Simulation summary

formula  space group  system  method  result
ZnInGaO4  R3m  Y on Ga's site, ordered model, neutral  PBEsol  smallest eigenvalue of the on-site force-constant matrix of Y 18.1 eV/Å²; middle eigenvalue of the on-site force-constant matrix of Y 21.4 eV/Å²; Y self-force constant along the stiffest principal axis 21.4 eV/Å²
zinc-blende InAs  F-43m  Y on In's site, neutral  HSE06  onsite force constant Φ_ii of the yttrium atom along any direction 9.0 eV/Å²